DFT results

Within r²SCAN+rVV10, the (100) cubic Mg2Ti3Se8 surface (space group P2_13) is found to have an ionisation energy of 6.18 eV.